Simulation summary

compound  symmetry  functional  result
monoclinic Pt₁₁Bi intermetallic  #12  r2SCAN+rVV10  formation enthalpy 0.0 eV/atom
orthorhombic rubidium lead bismuth fluoride (RbPbBiF₆)  #63  r2SCAN  density 6.48 g/cm3; energy above the convex hull of competing phases 26 meV/atom